Calculated properties

According to r2SCAN meta-GGA, interstitial Ni in Al3Ni (Pnma) has a relaxation volume in a 192-site supercell of 9.2 Å^3 and a nearest defect atom–Al distance of 2.22 Å. At the r2SCAN on r2SCAN+rVV10 geometries level, a C atom (in C5H3F6O2; bonded to 2 C and O) of reacted hexafluoroacetylacetone (enol) (turned into C5H3F6O2 (with H from the slab, on Si)) on hydrogen-passivated Si(100)-2×1 surface with a single H on every dimer atom (surface coverage 0.85 nm⁻²) (remark: other products may be lower) shows a ground-state QTAIM charge of C of 0.44 e, a final-state Bader charge of C, including the core-hole charge of -0.53 e and a screening electrons gained by the adsorbate with the core hole (Bader count, which overstates charge transfer) of 0.10. According to PBEsol + Boltzmann transport with a constant mean free path, ReAl12 (Im-3) (r2SCAN structure) (remark: not checked against measurements) has an orbital magnetoresistance with the field perpendicular to the current (three-axis average, field × mean free path = 100 T nm) of 2.8 %, an orbital magnetoresistance with the field perpendicular to the current (three-axis average, field × mean free path = 1000 T nm) of 43 %, an orbital Δρ/ρ (B ∥ I, three-axis average, Bℓ = 100 T nm) of 1.6 % and an orbital Δρ/ρ (B ∥ I, three-axis average, Bℓ = 1000 T nm) of 29 %. According to r2SCAN ΔSCF on r2SCAN+rVV10 geometries, a C atom (bonded to 2 H, N and C; one of 6 alike) of gaseous (tert-butylimido)tris(diethylamido)tantalum (Ta(NtBu)(NEt2)3) (molecule in vacuo) (remark: its lab check passed, but lacked some of these elements) has a binding energy Eb of the carbon 1s level with respect to the vacuum level on a scale anchored to one measured peak of 290.69 eV, a C 1s chemical shift referenced to the carbon atom bonded to 4 H in the free CH4 molecule of -0.15 eV, a C 1s BE shift, initial-state part (reference: C bonded to 4 H in gas-phase CH4) of 1.08 eV and a screening contribution to the C 1s binding energy shift with respect to C bound to 4 H atoms in gaseous CH4 of -1.23 eV. According to r2SCAN molecular dynamics, the recoil ejection of Si(OH) from the surface of (0001) surface of β-Si3N4 bearing 6.0 OH and 6.0 NH per nm² (22.09 eV center-of-mass recoil of Si(OH) along the outward normal, with its Si atom 1.31 Å below the highest atom and 3 Si-N bonds to the substrate, cell area 1.50 nm², T = 0 K, one trajectory) has a potential energy change at 5.58 fs of 2.30 eV, a potential energy change at 11.2 fs of 5.81 eV, a potential energy change at 17.85 fs of 9.29 eV, a potential energy change at 26.11 fs of 11.92 eV, a potential energy change at 35.83 fs of 13.96 eV and a potential energy change at 47.36 fs of 14.94 eV. At the optB88-vdW//r2SCAN+rVV10 level, the reaction MoO2Cl2 → MoOCl2* + O* at a full inhibitor layer of HCOOH (bound by HCOOH → CHO2* + ½ H2; 7.2 per nm²) on clean Mo(110) surface (1.54 nm² surface unit cell) (remark: not checked against measurements; from a constrained structure, not a true saddle; the adsorbed precursor is ionized, so this holds only at about one per cell) shows a barrier height measured from the adsorbed state of 0.55 eV. According to DFT (PBEsol), Cu (copper) (Fm-3m) (shear plane (001), shear direction [100], remaining stresses zero) has a true shear stress τ at γ = 12.2% of 7.03 GPa and a true shear stress τ at γ = 14% of 5.43 GPa. At the r2SCAN meta-GGA level, an O atom (bonded to 3 In; 3.78 Å from the defect) at interstitial H (charge -1; as a hydroxyl; nearest metals Ga at 2.4 Å, In at 2.4 Å, Ga at 2.4 Å, In at 2.7 Å and Ga at 2.7 Å) in amorphous indium-gallium oxide (2:1 In:Ga) (remark: such values missed their lab check; a learned potential made the glass; the structure isn't a minimum in HSE06; metals trap two of the electrons, and in HSE06 such forms are almost never as stable as charge +1) shows an electric quadrupole coupling constant C_Q of the O-17 nucleus of 4.98 MHz and an EFG asymmetry parameter η of 0.49. At the r2SCAN+rVV10 level, a top Al atom (originally bonded to 5 F) carrying 3 I (the surface has 3 F fewer) on α-AlF3(01-12) at its fivefold site (1.92 nm² cell) (remark: a state may be metastable) shows an atomic charge of Al from Bader analysis of 2.38 e, a total Bader charge on the ligands of -2.10 e, an outward relaxation of the Al atom of 2.32 Å, a shortest Al-surface bond distance, d_min of 1.79 Å and a remaining back-bond count of the Al atom to the surface of 2. According to DFT (PBEsol), wurtzite Al0.75Sc0.25N with Mg on 2.08% of the cation sites and Si on 2.08% of the cation sites (stress-free, one quasi-random Al34Sc12SiMgN48 cell) has a low-frequency dielectric constant for E ⊥ c, clamped cell of 9.62 and an εzz (static, z ∥ c) at constant strain of 12.75. According to ωB97X-D3(BJ), gaseous OsO2F2⁻ (doublet, anion of: difluorodioxoosmium) has a zero-point vibrational energy (ZPVE) of 0.260 eV, a harmonic wavenumber of the lowest-frequency vibration of 64 cm⁻¹ and a maximum harmonic vibrational wavenumber of 1041 cm⁻¹. According to binary-encounter-Bethe (BEB) theory on Hartree-Fock orbitals with an ωB97M-V threshold, gaseous GaI2 (name: gallium diiodide) (remark: not checked against measurements) has an electron collisional ionisation rate coefficient in a Maxwellian plasma with kT_e = 2 eV of 7.9e-16 m³/s, an electron collisional ionisation rate coefficient in a Maxwellian plasma with kT_e = 3 eV of 5.4e-15 m³/s, an electron collisional ionisation rate coefficient in a Maxwellian plasma with kT_e = 5 eV of 2.9e-14 m³/s and an electron collisional ionisation rate coefficient in a Maxwellian plasma with kT_e = 10 eV of 1.2e-13 m³/s. According to LAK on r2SCAN geometries, crystalline InGaZnO4 (R3m) containing 7.7×10²⁰ cm⁻³ of substitutional Sb on 6.25% of the Zn positions (gallium and zinc occupying different crystal layers, neutral dopant superlattice, r2SCAN cell parameters of the undoped host, site symmetry m (Cs), SOC excluded) (remark: not checked against measurements; the Fermi level is uncertain) has a Fermi energy measured from the bottom of the conduction band of 0.686 eV. At the LAK + a wind-force scattering model level, the exchange of a host Ru atom with a neighboring Ru vacancy in Ru2Si (Pnma) (2.73 Å hop, Δr = (0.15, 0, -0.35) in fractional coordinates, Ru 4c site (NN Si, 2.45 Å) → Ru 4c site (NN Si, 2.44 Å)) (remark: the same calculation in r2SCAN missed its lab check; the calculated sign isn't robust; its sign is often wrong in transition metals) shows an electron-wind coefficient K = Z*_wind ρ for current along the jump (negative for a push along the electron flow) of -65 μΩ cm. At the RPBE on rescaled r2SCAN geometries level, TiN (titanium nitride) (Fm-3m) (remark: not checked against measurements) shows a bulk ballistic conductance per unit area along [10-1] at room temperature of 1.23 ×10¹⁵ S/m². At the r2SCAN+rVV10//rev-vdW-DF2 level, SiICH3* → SiCH3* + I* on the Si-terminated (10-11) surface of hexagonal MoSi2 (remark: the same calculation in rev-vdW-DF2 missed its lab check) shows a reaction barrier measured from the adsorbed reactant of 0.29 eV. According to rev-vdW-DF2, COOH(a) → CO2(a) + H(a) on the Si-terminated (111) face of TiSi2, Strukturbericht C54 (remark: not checked against measurements) has a surface reaction energy ΔE, each adsorbate in its own cell of -0.18 eV. According to r2SCAN+rVV10, the reaction Zr-O + H2O → Zr-OH + H-O of one molecule with one Zr-O bond in ZrO2 (amorphous) (molecule adsorbed but not yet reacted at one 2.05 Å bond chosen as representative, with 6 O around the target Zr and 3 Zr around the leaving O, at 99° and 125° to the bond) (remark: a learned potential made the glass; other bonds change too) has an internuclear distance r between the attacked zirconium and the leaving oxygen of 2.06 Å, a Zr–O distance (attacked atom to the molecule's O) of 3.24 Å, a distance of the transferred hydrogen atom from the molecule's oxygen atom of 1.09 Å and a separation between the departing oxygen and the hydrogen being transferred of 3.30 Å. At the HSE06 on r2SCAN geometries level, an O atom (bonded to 1 In, 2 Ga and 1 Zn; 3.96 Å from the defect) at interstitial H (charge -1; as H on metal; nearest metals Ga at 1.9 Å, In at 1.9 Å, Ga at 3.2 Å, Ga at 3.2 Å and Ga at 3.4 Å) in a-InGaZnO4 (remark: such values missed their lab check; a learned potential made the glass; usually not the lowest form at this charge; includes a lasting rearrangement of the glass) shows an electric quadrupole coupling constant C_Q of the O-17 nucleus of -2.53 MHz. At the rev-vdW-DF2 level, the surface reaction CH2C(O)CHC(C)O_ads → CH2C(O)CHCO_ads + C_ads over Ru(0001) shows a breaking C–C bond length in the transition state of 1.93 Å, a magnitude of the imaginary vibrational wavenumber at the saddle point, slab kept rigid of 284 cm⁻¹, a Q_ads^TS (Bader, net) of -1.26 e and a ZPVE correction to the forward barrier height of -0.08 eV. At the rev-vdW-DF2 with HSE06 band edges level, As_{O} in tetragonal barium titanate (at the 1b position with 2 titanium neighbors averaging 2.05 Å away, atoms exchanged with the elements in their pure form) (remark: the perfect host is probably unstable at 0 K; not checked against measurements) shows a ΔHf (EF = E_VBM + Eg/2) of 6.40 eV and a stable charge state q at midgap EF of 3 e. According to DLPNO-CCSD(T)/CBS//B3LYP-D4 plus ωB97M-V/SMD solvation with no outer waters, the aqueous equilibrium [Au(NH3)3(H2O)]³⁺ + NH3 ⇌ [Au(NH3)4]³⁺ + H2O (remark: the same calculation in ωB97M-V/SMD missed its lab check; the method's mean absolute error on like measurements is 9.5 log units) has a log K for binding at 25 °C of 17.0. At the r2SCAN-D4//ωB97X-D3(BJ) level, the gas-phase dissociative ionization e⁻ + SeMe(NCO) → Se(NCO) + CH3⁺ + 2 e⁻ (remark: not checked against measurements) shows a thermochemical threshold at 0 K of 12.56 eV. According to ωB97M-V//ωB97X-D3(BJ), the gas-phase dissociative ionization e⁻ + Hmmp → mmp + H⁺ + 2 e⁻ (parent molecule: 1-methoxy-2-methyl-2-propanol, mmp: 1-methoxy-2-methyl-2-propoxyl radical) has a thermochemical threshold at 0 K of 17.94 eV. At the B3LYP-D4/C-PCM level, the second transition state in the aqueous cleavage of the Si-O bond of Si(OH)3-OAl(OH)2(H2O) (a cluster model of a silicate of Al) by F⁻ (3 further explicit waters, etchant at 1 mol/L, associative path; at this point: Si-O breaks) shows a Si–O_LG distance (LG: leaving group) of 2.272 Å and a modulus of the imaginary frequency ωi of 132 cm⁻¹. At the r2SCAN+rVV10 level, adsorbed Sb atom (Sb_ad) on free-standing monolayer 1T-HfSe2 (remark: depends on the cell's size; such values missed their lab check) shows an acceptor ionization energy (0/1-) of 1.08 eV, an E_CBM - E(0/1-) of -0.13 eV and a defect level ε(0/-1) with respect to the vacuum level of -4.81 eV. According to rev-vdW-DF2//r2SCAN+rVV10, the reaction Sr* + 2 F* + 2 H(Me2amd)(g) → Sr vacancy + Sr(Me2amd)2(g) + 2 HF(g) (Me2amd = N,N'-dimethylacetamidinate) at a top Sr atom (originally bonded to 7 F) on (111)-oriented SrF2 surface (surface unit cell of 1.29 nm²) (remark: r2SCAN+rVV10 missed its lab check on which materials etch) has a total reaction energy per atom removed of 7.12 eV. At the B2GP-PLYP-D3(BJ)//ωB97X-D3(BJ) level, the gas-phase dissociative ionization e⁻ + Hacac → CH3CCHC(O)CH3⁺ + OH + 2 e⁻ (parent molecule: acetylacetone (enol)) (remark: this method's mean absolute error is over its lab check's limit) shows a thermochemical threshold at 0 K of 12.56 eV. At the LAK on r2SCAN geometries level, a Ga atom (bonded to 5 O at 1.86 to 2.24 Å) in a-Ga2O3 (quenched sample no. 4, free of defects) (remark: such values missed their lab check; a learned potential made the glass) shows a ⁷¹Ga quadrupole coupling C_Q (eQV_zz/h) of -17.6 MHz. At the HSE06 hybrid DFT level, Sb_{In} in c-indium oxide (global-minimum configuration found for each charge state) (remark: not checked against measurements) shows a relaxation volume in charge state +2 with the Fermi level at the valence band maximum of -1.2 Å^3, a relaxation volume of the defect with charge +2, electron chemical potential at the CBM of 10.7 Å^3, a rate of change of the formation energy with equibiaxial tensile strain in (001), charge +2, Fermi level at the top of the valence band of 13 meV/%, a strain sensitivity of the defect formation energy under [110] uniaxial tensile stress, signed minimum over orientations (q = +2, Fermi level at VBM) of -18 meV/% and a max ∂E_form/∂ε for [110] uniaxial stress, tension positive, maximum taken over orientations, charge state q = +2, εF = VBM of 26 meV/%. At the HSE06 on r2SCAN+rVV10 geometries level, layered hexagonal (held flat) ZnO with Ca on 50% of the cation sites (stress-free, one quasi-random Zn24Ca24O48 cell) (remark: not checked against measurements) shows an E_VBM − E_VBM(wurtzite), aligned at the anions of 0.12 eV and a CBM offset from the wurtzite phase with alignment at the anions of -0.01 eV. According to HSE06 hybrid DFT, O_{As} in zincblende gallium arsenide (charge 0, spin 1/2, about C3v symmetry, nucleus: As with 4 Ga at 2.45 to 2.48 Å, 8.33 Å from the atom with the most spin, mean of 6 alike) (remark: this charge is never the stable one; the isotropic part lacks core polarization; in a test radical the isotropic part was over 25% off the all-electron value) has a ⁷⁵As isotropic hyperfine coupling constant a_iso of 6.99 MHz and an axial hyperfine interaction parameter b for ⁷⁵As (where A∥ = a + 2b) of 0.67 MHz.